We ran r2SCAN+rVV10 on a gain peak (mostly the rock of CH3 bonded to N) in the infrared difference spectrum (after less before, reacting groups only, field normal to the surface, 20 cm-1 line width) of the step N-H* + Hf(NMe2)4 → N-Hf(NMe2)3* + HNMe2 on β-Si3N4(10-10) surface terminated with 4.5 NH2 and 4.5 NH per nm² (1.3 nm² cell) (remark: such values missed their lab check in r2SCAN+rVV10; the product may have lower forms) and found that its harmonic wavenumber is 1277 cm-1.

When Ta-for-Si substitution at the (131) twin boundary of C54-TiSi2 (1.37 solute atoms per nm², with a the shortest axis and c the longest) is calculated with LAK + Landauer transport (remark: the same calculation in r2SCAN missed its lab check on pure metals' clean boundaries; may not be converged), the specific resistance added to the clean boundary's is -0.020 fΩ m², the specific resistance is 1.89 fΩ m², the mean electron reflection probability is 54.2 % and the Landauer conductance per area is 0.2874 ×10¹⁵ S/m².